{"formula": "Cu2CoLa8", "sg": "C2/m", "case": "Ni on the Cu site (Ni_Cu), 1 of 6 replaced", "xc": "r2SCAN", "lattice constant a [Å]": 19.30, "b lattice parameter [Å]": 3.972, "c-axis lattice parameter [Å]": 8.863, "mean distance between the dopant and its 7 nearest neighbours [Å]": 2.962, "relative change in mean atomic volume [%]": -0.511}
{"formula": "ordered GeSe0.5Te0.5", "sg": "Pmc2_1", "case": "atomically thin sheet, 1L nanosheet", "xc": "HSE06", "ionization potential (IP) [eV]": 4.5}
{"formula": "Sn9Y2Mg", "sg": "P4/mmm", "case": "Lu on the Y site (Lu_Y), 1 of 4 replaced", "xc": "HISS", "mean density of states in a window of roughly ±0.4 eV centred on EF [states/eV per atom]": 0.383}
{"formula": "CuRbCs4O2Se", "sg": "P4/mmm", "case": "F on the O site (F_O), 1 of 8 replaced", "xc": "HSE06", "remark": "doubtful: the k-mesh, or the interpolation on it, may be too coarse", "theoretical maximum bandgap in the neighbourhood of the Fermi energy [eV]": 1.553, "net μ_spin per cell [μB]": 1}
{"formula": "Ni3Rh", "case": "(100) surface slab, film thickness ca. 8 Å, {0001} surface in the underlying hexagonal setting, Pd substitution at the outermost Ni positions", "xc": "MGGAC", "mean density of states in a window of roughly ±0.2 eV centred on EF [states/eV per atom]": 0.689, "spin polarization near the Fermi level [%]": -31.97, "largest atomic spin magnetic moment [μB]": 1.002}
{"formula": "ZrSc2Mg2", "case": "(001) surface slab, roughly 11 angstroms thick, using the ordered phase's crystallographic axes", "xc": "rev-vdW-DF2", "mean density of states in a window of roughly ±0.2 eV centred on EF [states/eV per atom]": 1.184}
{"formula": "Ni2Pt3Fe4Mn", "sg": "C2/m", "case": "Cu on the Ni site (Cu_Ni), 1 of 6 replaced", "xc": "MACE-MPA-0 (machine-learned potential)", "substitution energy E_sub [eV]": 0.3}
{"formula": "Ag4Pd2Ca", "sg": "I4/mmm", "case": "neutral interstitial Ag (Ag_i), 28-atom host supercell", "xc": "PBEsol", "mean density of states in a window of roughly ±0.4 eV centred on EF [states/eV per atom]": 0.356}